Al4P3N (P-43m) / PET-OMat-S (machine-learned potential) / heat of formation: -0.66 eV atom⁻¹
L12 NbCo3(111) slab, slab thickness = 8.3 Å / DFT-PBE (remark: doubtful: it includes the strain energy of another functional's geometry) / specific surface energy: 2.62 J/m^2
theta-TaN(11-20) slab, slab thickness = 13.3 Å / r2SCAN+SOC (remark: doubtful: it includes the strain energy of another functional's geometry) / specific surface energy: 3.47 J/m^2
LiGaGe(11-20) slab (P6_3mc), slab thickness = 10.5 Å / MACE-MPA-0 (machine-learned potential) / specific surface energy: 0.59 J/m^2
Si2CGe(11-20) slab (P6_3mc), slab thickness = 5.1 Å / DFT-PBEsol / density of states N(E) averaged over approximately EF ± 0.2 eV: 0.514 states/eV per atom
GeSb2SeTe3 (R3m), Bi substituting for Te (next to 3 Sb), 1 in 12 / rev-vdW-DF2 / computed largest energy gap near the Fermi level: 0.244 eV / computed HOMO-LUMO energy gap ΔEHL: 0.000 eV
ZrTiSi2 (Pmn2_1) / AM05 / density of states N(E) averaged over approximately EF ± 0.2 eV: 0.298 states/eV per atom
TaNbP2(100) slab (Imm2), slab thickness = 5.0 Å / PET-OMat-S (machine-learned potential) / specific surface energy: 2.57 J/m^2